Hf3 S2 Se8 Zr2 (space group Cm) was studied in MACE-MPA-0+D3(BJ) (machine-learned potential), where its bulk modulus B equals 35 GPa.

Within r²SCAN, the point defect $\mathrm{As_{Sb}}$ in Pd6 Sb1 Sc1 (space group P4/mmm) (1/4 substitution) is found to have a density of states within about 0.4 eV of the Fermi energy of 0.437 states/eV per atom.

The (100) face of Ca2 Cd1 Sb2 (space group Pnma) (10.7 Å thick film) was studied in r2SCAN+rVV10 (remark: doubtful: it includes the strain energy of another functional's geometry), where its specific surface energy equals 0.55 J/m2.

Within r2SCAN+rVV10, Ag2 F4 Ru1 S2 (space group C2/m) is found to have an atomic volume of 14.7 A^3/atom.

Within PBEsol, the point defect $\mathrm{Cd_{Pd}}$ (site 2 of 5) in Nb1 Pd14 Sc1 (space group P4/mmm) (1/28 substitution) is found to have a ΔE$_{sub}$ of -1.11 eV.

Within MS0, Bi1 Fe1 Sb1 Sc3 Ti3 (space group P$\bar{6}$) is found to have a calculated band gap E$_g$ of 0.00 eV.

Within optB88-vdW, the point defect $\mathrm{Br_{Se}}$ (next to 2 Au and 1 Mn) in Au1 Mn1 Se4 (space group P2/m) (12.5% Br substitution) is found to have a density of states within about 0.4 eV of the Fermi energy of 0.453 states/eV per atom, a spin polarisation near the Fermi level of -33.70 %, a total magnetization of the cell of 3.537 μB and a largest local magnetic moment (spin contribution) of 2.274 μB.

The point defect $\mathrm{Sn_{Si}}$ in hexagonal WSi$_2$ (1/18 substitution) was studied in HSE12s, where its calculated largest energy gap near the Fermi level equals 0.259 eV and its calculated HOMO-LUMO energy gap ΔE$_{HL}$ equals 0.259 eV. In experiments on WSi2 (hexagonal, P6222), the band gap is 0.4 eV (film, resistivity vs temperature).

Within Stillinger-Weber (force field), Cd3Zn3Te4Se2 (space group Cm) is found to have a bulk modulus B of 56 GPa.

As3 Cu2 O1 U2 (space group P4/nmm) was studied in LDA, where its density of states within about 0.4 eV of the Fermi energy equals 1.448 states/eV per atom, its spin polarisation near the Fermi level equals 75.01 % and its largest local magnetic moment (spin contribution) equals 2.085 μB.

Within HSE06, the (10-10) surface of Ti3Co2Al3 (space group P-62m) (17.4 Å film) is found to have a calculated band gap E$_g$ of 0.00 eV.

15R-ZnS was studied in PBEsol+SOC, where its calculated largest energy gap near the Fermi level equals 2.044 eV and its calculated HOMO-LUMO energy gap ΔE$_{HL}$ equals 2.044 eV. Experimentally, ZnS (β, zincblende, F-43m) has a band gap of 3.84 eV.